| Crystal | System | Theory | Outward z-displacement of Si at time 4.55 fs [angstrom] | Outward z-displacement of Si at time 9.68 fs [angstrom] | Outward z-displacement of Si at time 14.29 fs [angstrom] | Outward z-displacement of Si at time 20.15 fs [angstrom] | Outward z-displacement of Si at time 26.53 fs [angstrom] | Outward z-displacement of Si at time 32.64 fs [angstrom] |
|---|---|---|---|---|---|---|---|---|
| β-Si₃N₄(101̄0), initially bare, with 2 N replaced by 3 O at 3.0 per nm² | recoil ejection of Si from the surface, outward normal kick of 21.42 eV, Si site with 2 Si-N and 2 Si-O bonds to the surface, 0.88 Å down from the uppermost atom, 1.32 nm² surface cell at 0 K, one trajectory | r2SCAN molecular dynamics | 0.54 | 1.07 | 1.52 | 2.05 | 2.59 | 3.03 |